Br in place of one Pt atom 4.0 Å below the Si-terminated PtSi(011) surface, axes b < a < c by RPBE on rescaled rev-vdW-DF2 geometries (remark: the same calculation in rev-vdW-DF2 missed its lab check on pure metals; metastable, as a structure with a displaced host atom lies over 1 eV lower) => substitution energy (Br taken from gaseous HBr minus ½ H2, Pt returned to solid Pt) 5.65 eV
a single Mo adatom on Cu(100) with Mn in a quarter of its top layer by RPBE (remark: not checked against measurements; functionals disagree on its spin; the added element's arrangement is assumed) => barrier for exchange with a surface atom 0.677 eV